Within r2SCAN, an Al-on-Sn substitution (Al_Sn) in Sn2Si5Ge7 (space group I-4m2) (1 in every 4 substituted) is found to have a unit-cell parameter a of 3.984 Å, a lattice constant c of 40.42 Å, a ⟨d⟩ from the doped site to its 4 NNs of 2.484 Å and a relative change in volume per atom of -1.426 %. CuAg6Pd5Sn4 (space group Fmm2) was studied in HSE06 (remark: doubtful: it includes the strain energy of another functional's geometry), where its formation energy referenced to the Pmm2 phases of Cu3Ag3Sn2 and Ag3Pd3Sn2 equals -17.30 meV atom⁻¹. Neutral antisite Ni on the Mg sublattice (Ni_Mg) in MgNi3B (space group Pm-3m) (vs. pure elements, 35 atoms/cell) was studied in HSE06 (remark: doubtful: it includes the strain energy of another functional's geometry), where its E_form equals 2.31 eV. MgSc2Zn (space group P4mm) was studied in r2SCAN, where its density of states within about 0.4 eV of the Fermi energy equals 0.893 states/eV per atom. Within HSE06, the (11-20) ordered MgSe0.5Te0.5 surface (space group R-3m) (10.0-Å-thick slab) is found to have a valence band maximum below the vacuum level of 5.13 eV. Within r2SCAN, Sr2IrRh3 (space group R-3m) is found to have a unit-cell parameter a of 5.494 Å, a lattice constant c of 13.11 Å, a ρ of 9.827 g/cc, a ⟨d_NN⟩ of 2.851 Å and a Sr–neighbour distance averaged over the 16 closest atoms of 3.229 Å. Within r2SCAN, Cd3S2Te (space group P6_3mc) is found to have a theoretical maximum gap around the Fermi energy of 0.408 eV and a theoretical E_LUMO − E_HOMO of 0.408 eV. Within r2SCAN, a (100)-cut slab of Sc3SiN (film thickness ~9 Å, plane indexed on the ordered lattice, In replacing the outermost Sc atoms) is found to have a work function φ of 3.88 eV. Measurements on bulk HgSe (F-43m) find a band gap of 0.0 eV (zero-gap material). The (100) surface of HgSe (space group Pmmn) (10.8 Å film) was studied in TASK, where its theoretical bandgap equals 1.14 eV. Within r2SCAN, chalcopyrite silver gallium selenide (space group I-42d) is found to have an average electron effective mass of 0.10 m₀. An Os-on-Ir substitution (Os_Ir) in TaIrSi (space group F-43m) (1 in every 16 substituted) was studied in PET-MAD-S 1.6 (machine-learned potential), where its energy of substitution equals 0.72 eV. TiCuNi4 (space group R3m) was studied in SevenNet-l3i5 (machine-learned potential), where its formation energy per atom equals -0.22 eV/atom. A (001) film of RhNbO4 (about 13 Å thick (on the ordered crystal's own axes), with S for the outermost O) was studied in HISS+SOC, where its theoretical bandgap equals 1.49 eV. An As-on-Si substitution (As_Si) in GeSiC (space group I-4m2) (1 in every 10 substituted) was studied in PBEsol, where its energy of substitution equals 1.15 eV. Within r2SCAN, Sr2AlGeAs (space group P2_1/m) is found to have a B_0 of 36 GPa. the (110) K2Pd2CoS4 surface (space group Fmmm) (7.9-Å-thick slab) was studied in r2SCAN (remark: doubtful), where its density of states within about 0.2 eV of the Fermi energy equals 0.465 states/eV per atom.